Q: What does PET-OMat-S (machine-learned potential) give for tetragonal Ga₂Al₃SbAs₄ (space group I4̄m2, #119)?
A: The elastic stiffness constant C44 is 45.62 GPa.

Task: estimate the PET-MAD-S 1.6 (machine-learned potential) result for rhombohedral K₆NbAsSe₈ (space group R3, #146).
Answer: elastic stiffness constant C44 8.95 GPa, Poisson's ratio (Hill) 0.340, longitudinal sound velocity vl (polycrystalline) 2.719 km/s, speed of sound (shear waves, polycrystal) 1.339 km/s and elastic Debye temperature θD 140.8 K